Calculated properties

We ran BEEF-vdW on rev-vdW-DF2 geometries on an ordered monolayer of the amine C8H19N (R-NH2 → RNH2*, R = octyl) on tetragonal W2N of β-Mo2N type, bare (001) surface (1-molecule cell, 5.46 molecules/nm²) (remark: this kind of calculation missed its lab check; such changes were mostly too negative; its size may be too small, as electrons can leak through the layer) and found that its change in work function on coating is -2.31 eV.

We ran GGA-PBEsol on Fe/Si(100)-p(2×2) (single adatom, clean surface with buckled dimers) (adsorbed without reacting with the surface) (remark: the same calculation in r2SCAN+rVV10 missed its lab check; an atom lies within the surface; the intact adatom is only metastable) and found that its binding energy against the free atom (positive if bound) is 4.96 eV.

We ran HSE06 (relaxed in HSE06) + transition-state theory with r2SCAN prefactors on oxygen vacancy in amorphous indium–gallium oxide (In:Ga atomic ratio 1:5) (N = 180 atoms, sample 3) (remark: a learned potential made the glass; not checked against measurements; corrected for the glass's own relaxation) and found that its log10 of the diffusivity's Arrhenius prefactor in cm²/s (charge +2, 100 to 400 °C) is -1.3.

When the aqueous conversion of [Ce(H3SiO4)2(H2O)6]⁺ (square antiprismatic, doublet, ligand bound by 2 O, protonated at O ×6) to [Ce(H3SiO4)2(H2O)5]⁺ (capped trigonal prismatic, doublet, ligand bound by 2 O, protonated at O ×6) (balanced by liquid water; ligand, in any protonation state: silicate) is calculated with PBE0-D3(BJ)/SMD//B3LYP-D4 with no outer waters (remark: not checked against measurements), the standard Gibbs energy change at 25 °C is -5.4 kJ/mol.

When an O atom (neighbours Ga at 1.86 Å (which has 4 O), Ga at 1.88 Å (4 O), Zn at 2.04 Å (4 O); 3.5 Å from the defect) at an O vacancy (charge 0; the missing O was bonded to 2 Ga and 1 Zn; nearest metals Ga at 1.2 Å, Ga at 1.7 Å, Zn at 2.7 Å, Ga at 3.1 Å and Zn at 3.3 Å) in a-Ga-Zn-O (cation ratio Ga:Zn = 1:1) (broadening of 1 eV, energy axis shifted so the ZnO peak matches experiment) is calculated with r2SCAN with half a core hole (remark: such values missed their lab check; a learned potential made the glass), the onset of the O K-edge absorption (where the cross-section reaches 0.25 Mb) is 532.75 eV, the centroid of the O K-edge absorption (over 528 to 548 eV) is 538.74 eV, the peak energy of the O K-edge absorption (1st of 3 peaks) is 535.3 eV, the peak energy of the O K-edge absorption (2nd of 3 peaks) is 537.1 eV and the peak energy of the O K-edge absorption (3rd of 3 peaks) is 540.5 eV.

We ran r2SCAN with half a core hole on an O atom (of a hydroxyl; neighbours In at 2.14 Å (which has 5 O), In at 2.20 Å (6 O); H at 0.977 Å; 0.98 Å from the defect) at interstitial H (charge +1; as a hydroxyl; nearest metals In at 2.6 Å, Ga at 2.7 Å, In at 2.7 Å, In at 3.3 Å and In at 3.4 Å) in amorphous indium gallium zinc oxide with an atomic ratio of In:Ga:Zn = 10:1:1 (remark: such values missed their lab check; a learned potential made the glass; includes a lasting rearrangement of the glass) and found that its shift of the onset of the O K-edge absorption (relative to the same atom without the defect) is 1.43 eV and its shift of the centroid of the O K-edge absorption (relative to the same atom without the defect) is 1.18 eV.

When a F_O-N_O pair in ZrSiO4 [I41/amd] (charge -1, spin 1/2, about Cs symmetry, nucleus: O with 1 Si at 1.61 Å and 2 Zr at 2.19 to 2.21 Å, 2.21 Å from the atom with the most spin, mean of 2 alike) is calculated with DD-PBE0 on HSE06 geometries (remark: this charge is never the stable one; the sign means little, as η is near 1), the quadrupole coupling eQVzz/h of ¹⁷O is -2.75 MHz.

We ran r2SCAN molecular dynamics on the recoil ejection of Cl from the surface of initially adsorbate-free GaAs(110) slab with Cl added at an areal density of 1.5 nm⁻² (outermost Cl atom with 1 Cl-Ga bond to the surface, 4.538 eV recoil along the outward surface normal, 1.35 nm² cell, 0 K, single trajectory) and found that its rise of the Cl (at 10.45 fs) is 0.51 Å, its rise of the Cl (at 22.91 fs) is 1.04 Å, its rise of the Cl (at 37.57 fs) is 1.56 Å, its rise of the Cl (at 55.09 fs) is 2.08 Å, its rise of the Cl (at 72.19 fs) is 2.50 Å and its rise of the Cl (at 99.52 fs) is 3.08 Å.

We ran r2SCAN+rVV10 on the band of the rock of CH3 bonded to N (the 2nd highest in wavenumber of 4 such; one mode per cell) at the reacting site after the step O-H* + SiMe2(NMe2)2 → O-SiMe(NMe2)2* + CH4 on amorphous SiO2 surface with 4.1 OH groups per nm² (cell covering 1.5 square nanometres) (remark: one small patch, and a learned potential made the glass; the product may have lower forms) and found that its share of the named motion in the band is 61 %.

We ran binary-encounter-Bethe (BEB) theory on G0W0 levels//ωB97X-D3(BJ) on gaseous MeCpH (name: 1-methylcyclopentadiene) (remark: not checked against measurements) and found that its total electron-impact ionization cross section at 10 eV is 0.368 Å², its total electron-impact ionization cross section at 12 eV is 0.921 Å², its total electron-impact ionization cross section at 15 eV is 2.48 Å², its total electron-impact ionization cross section at 20 eV is 5.85 Å², its total electron-impact ionization cross section at 30 eV is 10.8 Å² and its total electron-impact ionization cross section at 50 eV is 14.7 Å².

We ran harmonic transition-state theory on RPBE//rev-vdW-DF2 on surface reaction Ti(CH3)Cl3* → TiCl3* + CH3* over Si-terminated C54-phase TiSi2(111) pre-covered by 10.3 Cl atoms per square nanometre (1.36 nm² of surface per periodic cell) (remark: the layer has a lower arrangement that the search missed; the surface itself rearranges; counts from the reactant's rearranged layer; may include a further rebuilding of the surface; may be too fast, as any rise to the separated fragments isn't counted) and found that its log10 of the reaction probability per collision from the gas (300 °C, if the layer doesn't block it) is -18.4.

We ran r²SCAN on an O atom (bonded to 1 In and 2 Ga; 3.84 Å from the defect) at an O vacancy (charge 0; the missing O was bonded to 3 Ga; nearest metals Ga at 1.5 Å, Ga at 1.7 Å, Ga at 2.5 Å, Ga at 3.3 Å and Ga at 3.5 Å) in amorphous In-Ga-Zn oxide (In:Ga:Zn = 1:4:1) (remark: such values missed their lab check; a learned potential made the glass) and found that its quadrupole coupling C_Q of ¹⁷O is 3.18 MHz and its field-gradient asymmetry η is 0.77.